Calculated properties

- MoNiP8 in P-31c, at the r2SCAN equilibrium geometry: r2SCAN + Boltzmann transport with a constant mean free path (remark: not checked against measurements) transverse orbital magnetoresistance Δρ/ρ (averaged over three axes, with field times mean free path at 100 T nm) 5.6 %, transverse orbital magnetoresistance Δρ/ρ (averaged over three axes, with field times mean free path at 1000 T nm) 140 %, longitudinal orbital magnetoresistance Δρ/ρ (averaged over three axes, with field times mean free path at 100 T nm) 3.0 %, longitudinal orbital magnetoresistance Δρ/ρ (averaged over three axes, with field times mean free path at 1000 T nm) 44 %